{"formula": "ZrBa₂Li₂Se₄S", "sg": "Cm, No. 8", "xc": "DFT (PBEsol)", "bulk modulus [GPa]": 40}
{"formula": "AlLa₂SrN", "sg": "P4/mmm, No. 123", "xc": "DFT (PBEsol)", "volume [Å³ per atom]": 26}